DFT results

According to r2SCAN+rVV10, the reaction Br* + H* → HBr(g) (recombinative desorption) at the two atoms of the upper terrace's last dimer (Si-Br and Ge-H) on otherwise clean, 2×1-reconstructed (001) face of silicon with rebonded steps of type SB (4.73 nm² supercell) (remark: a structure isn't fully relaxed; other bonds change too; the steps were kept buckled, though a level form with spins is lower in some methods) has a zero-point energy correction to the reaction energy to the separated products of -0.08 eV.